Computed values

With DFT-PBEsol, we obtain for Pd4SiGe3 [Pm] a volume per atom of 15.5 Å^3/atom.